{"compound": "TiCu4Zn3", "space_group": "P4/mmm", "method": "r2SCAN meta-GGA", "absorption of a small sphere in water (400 to 700 nm) [μm²/μm³]": 12, "absorption of a small sphere in water (700 to 1350 nm) [μm²/μm³]": 5.9}
{"compound": "NaGaO2", "space_group": "R-3m", "method": "r2SCAN meta-GGA", "elastic constant (C11) [GPa]": 298, "elastic constant (C12) [GPa]": 109, "elastic constant (C13) [GPa]": 53.3, "elastic constant (C33) [GPa]": 230, "elastic constant (C44) [GPa]": 67.0, "elastic constant (C14) [GPa]": -1.7}
{"compound": "Sm2DyErN4", "space_group": "P2/m", "method": "r2SCAN meta-GGA", "energy of formation [eV/atom]": -1.88}
{"compound": "Ca5Zn2Al", "space_group": "I4/mcm", "method": "r2SCAN meta-GGA", "net moment [μB/atom]": 0.00}